Simulation summary

crystal	space group	system	theory	volume [Å³ per atom]
WSi3C4	Amm2	-4.5% biaxial strain in the (001) plane	MACE-MPA-0 (machine-learned potential)	10.7
ilmenite CdSnO₃	R-3	+2.4% biaxial strain in the (10-10) plane	LDA	13.0